Calculated properties

According to RPBE//rev-vdW-DF2, NH adsorbed on Si-terminated C54-TiSi2(111) (remark: the same calculation in rev-vdW-DF2 missed its lab check) has a ΔEf [NH3(g)/H2(g) reference] of 0.02 eV.
At the PBEsol level, an isolated W adatom on W(110) biaxially compressed by 1.5% (remark: the same calculation in r2SCAN+rVV10 missed its lab check on metal adatoms) shows an adatom adsorption energy E_ads (gas-phase atom as zero, negative if bound) of -7.597 eV.